Simulation summary

Cs2IrCl4Br2 (I4/mmm), (100) surface, 14.8 Å film / N12 / D(E) averaged from about 0.2 eV below to about 0.2 eV above EF 0.849 states/eV per atom / near-EF spin polarization -82.43 % / highest spin magnetic moment among all atomic sites 0.618 Bohr magnetons
Rb3RhH6 (Fm-3m), (110) surface, 9.1 Å film / r²SCAN / VBM depth below vacuum 3.82 eV
Ta2PdSe6 (C2/m), Bi substituting for Se (site 2 of 3), 1 in 18 / r2SCAN+D3(BJ) / ΔE_sub 2.12 eV
Ba3Sr (Cmcm), neutral Ba vacancy (next to 4 Ba and 4 Sr), 32-atom cell / optB88-vdW / D(E) averaged from about 0.4 eV below to about 0.4 eV above EF 1.475 states/eV per atom
Pd3CuZn (Cmcm) / TM / calculated band-gap energy 0.00 eV
In5Ga2As7 (P1), neutral Ga vacancy (site 2 of 2), 28-atom cell / PBEsol / calculated occupied-unoccupied gap 0.000 eV
W2STe3 (P-3m1), Ta substituting for W (next to 6 Te), 1 in 12 / SCAN (remark: doubtful: the moment doesn't fit the electron count, so bands are partly filled on this k-mesh) / net spin magnetisation per cell 0.562 Bohr magnetons / highest spin magnetic moment among all atomic sites 0.077 Bohr magnetons
AgCu3(001) surface (Imma), d_slab = 14.7 Å / PET-OMat-S (machine-learned potential) / surface formation energy 1.01 J/m^2
Ta3Nb2Au (P4/mmm) / r2SCAN-L / D(E) averaged from about 0.2 eV below to about 0.2 eV above EF 0.944 states/eV per atom
Al2Ge2O7(010) surface (P21/c), d_slab = 4.8 Å / TASK / calculated lowest direct band-gap energy E_dir 5.090 eV
Ta9VGe6 (Amm2), neutral v_Ta center (next to 6 Ge, 7 Ta and 1 V), 32-atom supercell / r2SCAN+SOC / D(E) averaged from about 0.4 eV below to about 0.4 eV above EF 0.480 states/eV per atom
NbWNi2Ge2 (Pmn21) / SevenNet-0 (machine-learned potential) / bulk modulus 197 GPa
WMo2VSe8 (P3m1), Bi_Mo center (site 2 of 2), 1 out of 6 / r2SCAN+rVV10 / D(E) averaged from about 0.4 eV below to about 0.4 eV above EF 0.209 states/eV per atom / near-EF spin polarization 2.40 % / net spin magnetisation per cell 3.417 Bohr magnetons / highest spin magnetic moment among all atomic sites 1.161 Bohr magnetons
PtPdV6Si3Ge (Pm) / r²SCAN / crystallographic density Dx 7.794 g cm⁻³ / average nearest-neighbor distance 2.473 angstrom / unit-cell edge length a 5.260 angstrom / lattice parameter b 4.053 angstrom / unit-cell parameter c 7.667 angstrom / β angle of the conventional unit cell 95.19 deg
MoAl(100) surface (P4/nmm), d_slab = 6.4 Å / vdW-DF-cx / D(E) averaged from about 0.2 eV below to about 0.2 eV above EF 0.906 states/eV per atom
LaNi6Si4 (P-6m2), Ga_Si center (9-fold site), 1 out of 12 / PBEsol / D(E) averaged from about 0.4 eV below to about 0.4 eV above EF 0.563 states/eV per atom
ZrTi2Al5 (C2/m), neutral Al_Ti center, 32-atom supercell, referenced to the pure elements / HSE06 (remark: doubtful: it includes the strain energy of another functional's geometry) / ΔEf 0.39 eV
AgAuSn (F-43m), neutral V_Au center, 24-atom supercell / r²SCAN / D(E) averaged from about 0.4 eV below to about 0.4 eV above EF 0.376 states/eV per atom
Ta4C2SiGe (P-6m2), neutral V_C center, 32-atom supercell, referenced to the pure elements / r2SCAN+SOC (remark: doubtful: it includes the strain energy of another functional's geometry) / ΔEf 2.26 eV
NbNi2(110) surface (Cmcm), d_slab = 7.7 Å / HSEsol / calculated band-gap energy 0.00 eV
MgZn2HgSSe3 (Pm) / PBEsol / longitudinal wave speed cL in a polycrystal 3.979 km s⁻¹ / vt (polycrystal) 1.934 km s⁻¹ / Debye temperature from elastic constants 224.4 K
RbBaBr3 (Pmmn), (100) surface, 9.8 Å film / HSE12s / calculated lowest direct band-gap energy E_dir 4.972 eV
Sc10In3Sb3 (P-62m), Hf_Sc center (next to 3 In, 3 Sb and 2 Sc), 1 out of 20 / AM05 / D(E) averaged from about 0.4 eV below to about 0.4 eV above EF 0.867 states/eV per atom
HfZrCN (I-4m2), B_C center, 1 out of 8 / r2SCAN+SOC / D(E) averaged from about 0.4 eV below to about 0.4 eV above EF 0.232 states/eV per atom
Sc7AlN8 (Pmmm), P_N center (site 1 of 4), 1 out of 16 / LDA (remark: doubtful: it includes the strain energy of another functional's geometry) / ΔE_sub 4.10 eV
Fe2Co2Ge(0001) surface (R-3m), d_slab = 8.2 Å / r²SCAN / D(E) averaged from about 0.2 eV below to about 0.2 eV above EF 0.430 states/eV per atom / near-EF spin polarization -11.58 % / highest spin magnetic moment among all atomic sites 3.125 Bohr magnetons
ZrTiNi4Si12 (C2/m) / SevenNet-l3i5 (machine-learned potential) (remark: doubtful: it relaxed to a cell whose proportions differ from the given one's by over 8%) / formation energy from the elements -0.37 eV/atom
La2Au4Al3Si (P-4m2) / WC / D(E) averaged from about 0.4 eV below to about 0.4 eV above EF 0.512 states/eV per atom
SrPd2Ga (R-3m) / r²SCAN / D(E) averaged from about 0.4 eV below to about 0.4 eV above EF 0.389 states/eV per atom
BaAg2Zn2 (I4/mmm) / PET-MAD-S 1.6 (machine-learned potential) / formation energy from the elements -0.22 eV/atom
Hf6Zr2N(111) surface (Fm-3m), d_slab = 10.3 Å / optB88-vdW (remark: doubtful: it includes the strain energy of another functional's geometry) / surface formation energy 1.94 J/m^2
W2V2S7Se (P3m1), As substituting for S (site 6 of 7), 1 in 21 / r2SCAN+D3(BJ) (remark: doubtful: it includes the strain energy of another functional's geometry) / ΔE_sub 2.15 eV